Simulation summary

Compound	Symmetry	System	Functional	Position of the strongest Raman peak between 700 and 1400 cm⁻¹ [cm⁻¹]	Absolute Raman efficiency of the dominant line in the 700–1400 cm⁻¹ window [10⁻⁹ per cm and steradian]	Total Raman scattering efficiency in the 700–1400 cm⁻¹ range (excluding LO modes) [10⁻⁹ per cm and steradian]	Area of the dominant Raman band in the 700–1400 cm⁻¹ window normalised to the whole-spectrum area [%]	Highest Γ-point phonon frequency without LO–TO splitting [cm⁻¹]
Bi(IO3)(SO4)	P21/c	window: 700 1400	r2SCAN+rVV10	780	597.3	1176.7	26	1161